RPBE ΔSCF on r²SCAN+rVV10 geometries run on bare W(110) slab, surface W atom (bonded to 10 W, and to C of the adsorbate; level with the adsorbate-free surface's top heavy atom) beside intact adsorbed EtCOOH, coverage = 0.88/nm2 (remark: its lab check passed, but had no case like this) finished: EB(W 4f7/2) (EF = 0, calibrated to one experimental line) = 31.12 eV, W 4f7/2 binding energy shift relative to the substrate peak = -0.27 eV